| crystal | space group | case | method | remark | result |
|---|---|---|---|---|---|
| zinc-blende BN | - | C–C complex (C_N–C_N), charge -1, spin 1/2, about C2v symmetry, nucleus: B with 4 N at 1.55 to 1.57 Å, 3.05 Å from the atom with the most spin, mean of 4 alike | HSE06 hybrid DFT | in a test radical the isotropic part was over 25% off the all-electron value | ¹¹B Fermi contact term A_iso 1.09 MHz; b(¹¹B) (A∥ = a + 2b) 0.74 MHz |
| single Nb atom adsorbed on Mo(100) | - | - | transition-state theory on RPBE with PBEsol's prefactor | the same calculation in r2SCAN+rVV10 missed its lab check on barriers; the prefactor is assumed, and may be tenfold off | exchange rate per path with a surface atom at 25 °C 2.5e-14 s⁻¹; exchange rate per path with a surface atom at 100 °C 4.5e-09 s⁻¹; exchange rate per path with a surface atom at 250 °C 0.0043 s⁻¹; exchange rate per path with a surface atom at 400 °C 9.0 s⁻¹ |
| dissociation of adsorbed HI into adsorbed H and I on Si-terminated NiSi2(111) precovered with 6.9 I per nm² | - | A = 1.15 nm² | optB88-vdW//rev-vdW-DF2 | the same calculation in rev-vdW-DF2 missed its lab check on clean surfaces' barriers; the clean surface's value is doubtful | TS energy shift, covered minus clean surface, gas-referenced 0.23 eV |
| amorphous HfAl2O5 | - | reaction Hf-O + NH3 → Hf-NH2 + H-O of one molecule with one Hf-O bond, at one 2 Å bond picked as typical, with the attacked Hf bonded to 7 O, and the leaving O to 1 Al and 2 Hf at angles of 103° and 121° to the bond | r2SCAN+rVV10 | a learned potential made the glass | zero-point energy correction to the pre-reaction complex energy (relative to the free gas and the empty glass) 0.19 eV |
| amorphous indium gallium oxide with an atomic In:Ga ratio of 1:2 | - | O atom (bonded to 1 In and 2 Ga; 3.69 Å from the defect) at an O vacancy holding one H (charge -1; as H on metal; the missing O was bonded to 1 In and 3 Ga; nearest metals Ga at 1.4 Å, Ga at 2.0 Å, Ga at 2.3 Å, In at 3.1 Å and Ga at 3.3 Å) | r2SCAN meta-GGA | such values missed their lab check; a learned potential made the glass; metals trap two of the electrons, and in HSE06 such forms are almost never as stable as charge +1 | nuclear quadrupole coupling constant C_Q of ¹⁷O 5.03 MHz; asymmetry parameter η of the electric field gradient tensor 0.70 |
| Ni atom dissolved interstitially in amorphous Ta3N5 | - | E_F = E_CBM − E_g/2 | r2SCAN meta-GGA | not checked against measurements; a learned potential made the glass | energetically favoured charge state 2 e |
| RuCl4 on H-precovered (12.3 H/nm²) Ru/Si-terminated CsCl-type RuSi(110) | - | A = 0.97 nm² | optB88-vdW//rev-vdW-DF2 | the same calculation in rev-vdW-DF2 missed its lab check on clean surfaces; the surface itself rearranges; the layer rearranges into a higher form than its reference, and a lower one may exist | adsorption energy E_ads (negative = bound) -2.22 eV; shift in adsorption energy vs. the clean surface (positive if weaker) 2.04 eV |
| amorphous Ga-Zn oxide (Ga:Zn = 1:1) | - | Ga atom (bonded to 5 O at 1.83 to 2.22 Å), defect-free, quenched sample 7 | LAK on r2SCAN geometries | such values missed their lab check; a learned potential made the glass | C_Q(⁷¹Ga) 23.3 MHz |
| amorphous Ga-Zn oxide (Ga:Zn = 2:1) | - | Ga atom (bonded to 5 O; 3.79 Å from the defect) at an O vacancy (charge 0; the missing O was bonded to 2 Ga and 1 Zn; nearest metals Ga at 1.5 Å, Ga at 1.6 Å, Zn at 1.6 Å, Zn at 3.7 Å and Ga at 3.8 Å) | r2SCAN meta-GGA | not checked against measurements; a learned potential made the glass; with the core hole its sign may differ | initial-state Ga 1s core-level shift (CLS) from the mean Ga binding energy in the defect-free film 0.06 eV; initial-state chemical shift of the Ga 1s XPS binding energy from the same atom's defect-free value -0.11 eV |
| unsupported w-ZnO(10-10) film (P6_3mc, 6 cation layers) | - | 2×1 cell, bare, 1 Ca_Zn per 34 Å² cell, dopants in the middle layers | PBEsol on r2SCAN+rVV10 geometries | not checked against measurements | solution energy (taking up rock-salt CaO and giving off wurtzite ZnO) 0.457 eV per Ca; doping-induced change in vacuum-level offset (absolute value) 0.14 eV |
| first transition state in the aqueous oxidation of the Si-Si bond of SiH(SiH3)(OH)-SiH3 (a cluster model of silicon) by H2O2 with F⁻ | - | 3 further explicit waters, etchant at 1 mol/L, its parts already together, multistep oxidation; at this point: Si-O forms and H transfer | ωB97M-V/SMD//B3LYP-D4 | - | WBI(Si–Si_leaving) 0.97; q_IAO(central Si) 0.66 e; IAO-derived partial atomic charge on the Si being displaced 0.36 e; Wiberg index of the developing Si···O bond 0.17 |
| zinc-blende GaP | F-43m | substitutional W on the Ga site (W_Ga), charge +1, spin 1, about Td symmetry, nucleus: P with 4 Ga at 2.35 to 2.37 Å, 4.54 Å from the atom with the most spin, mean of 12 alike | r2SCAN on HSE06 geometries | - | Voronoi spin population of the atom 0.005 electrons |